Mo3Al (No. 223), Cl interstitial (Cl_i), energetically preferred site, Cl with 3 Mo and 2 Al neighbors by r2SCAN => shortest chlorine-molybdenum distance 2.19 angstrom, shortest chlorine-aluminum distance 2.34 angstrom, d(Cl–nearest ideal Mo site) 1.75 angstrom